Simulation summary

Q: What does hybrid DFT (HSE06) give for Rh4Co6NiRu [P-1]?
A: The calculated band gap Eg is 0.00 eV.

Q: What does hybrid DFT (HSE06) give for the (110) surface of MnCo2Ga8 [Cmmm] (19.2 Å film)?
A: The calculated band gap Eg is 0.00 eV.

Q: What does HSE12 give for the (001) facet of scandium tungsten carbide (Sc₂W₂C₃) [#12] (5.2 Å slab)?
A: The calculated band gap Eg is 0.00 eV.

Q: What does hybrid DFT (HSE06) give for the (100) facet of rubidium potassium niobium oxide (RbK₂NbO₄) [#121] (11.8 Å slab)?
A: The calculated band gap Eg is 4.41 eV.